DFT results

According to r²SCAN, germanium monosulfide (GeS) (Pmc2₁) has a bulk modulus of 18 GPa. Measurements on GeS (alpha-SnS type, Pnma) find a bulk modulus of 40.7 GPa. At the r²SCAN level, Al₅Co₂₄ (I4̄3m) shows a bulk modulus of 191 GPa. At the r²SCAN+rVV10 level, Y5GaTe4 (C2/c) shows a bulk modulus of 63 GPa. According to r²SCAN+rVV10, FeGeIrSbTa₂ (Pmn2₁) has a bulk modulus of 206 GPa. According to r²SCAN, Ag₂Pt (P6₃/mmc) has a bulk modulus of 154 GPa. At the r²SCAN level, Ge₃Sc₂Y₃ (P6₃/mcm) shows a bulk modulus of 80 GPa. At the r²SCAN level, Y3Hf4N8 (R-3m) shows a bulk modulus of 202 GPa. According to r²SCAN, strontium chromite (SrCrO₃) (P4/mmm) has a bulk modulus of 190 GPa. Measurements on SrCrO3 (perovskite, Pm-3m) find a bulk modulus of 178 GPa (298 K, high-pressure x-ray diffraction). At the r²SCAN level, Ba₃BiLi₃Lu₂O₉ (C222₁) shows a bulk modulus of 98 GPa. According to r²SCAN, B₇Mo₂Ni₂₁ (Fm3̄m) has a bulk modulus of 262 GPa. According to r²SCAN, Hf₇OSn (P3m1) has a bulk modulus of 129 GPa. At the r²SCAN level, Ba2CeBiO6 (P-1) shows a bulk modulus of 116 GPa. According to r²SCAN, Ca3Hf5O3N5 (P4/mmm) has a bulk modulus of 195 GPa. At the r²SCAN level, Au₃BaLaZn (P2₁/m) shows a bulk modulus of 58 GPa. According to r²SCAN+rVV10, Cs8Mg3Cd9Te4S12 (Pc) has a bulk modulus of 25 GPa. At the r²SCAN+rVV10 level, chalcopyrite-type LiN₂P shows a bulk modulus of 148 GPa. At the r²SCAN+rVV10 level, AsF₁₀KNaSb (P1) shows a bulk modulus of 19 GPa. According to r²SCAN, O₄RuTi (Cmmm) has a bulk modulus of 252 GPa. According to r²SCAN, alpha-NaAlO2 (R-3m) has a bulk modulus of 155 GPa. At the r²SCAN level, AlGa₃O₆ (Ia3̄) shows a bulk modulus of 216 GPa. At the r²SCAN level, ScCoGa (Pnma) shows a bulk modulus of 95 GPa. According to r²SCAN, Ce₆CsO₁₂ (P3̄m1) has a bulk modulus of 130 GPa. At the r²SCAN+U level, lanthanum dititanate (La₂Ti₂O₇) (Cmc2₁) shows a bulk modulus of 146 GPa. At the r²SCAN+rVV10 level, BiO₅Tc (P1̄) shows a bulk modulus of 18 GPa. At the r²SCAN+U level, GeWO4 (Cmmm) shows a bulk modulus of 262 GPa. At the r²SCAN+rVV10 level, CsSn9Se18 (P-3m1) shows a bulk modulus of 15 GPa. According to r²SCAN, LiCuMgSiSe2S2 (P-421m) has a bulk modulus of 52 GPa. At the r²SCAN level, Mn2Co8Ir10B (R3m) shows a bulk modulus of 253 GPa. According to r²SCAN+U, CaNi3O6 (P63/m) has a bulk modulus of 120 GPa. At the r²SCAN level, Bi₂Hf₃Rh₂ (I4/mmm) shows a bulk modulus of 47 GPa. At the r²SCAN level, LuOs₂Re₃Ta₄ (P4/mmm) shows a bulk modulus of 259 GPa. At the r²SCAN+U+rVV10 level, Fe₂N₄O₁₃ (Fdd2) shows a bulk modulus of 19 GPa.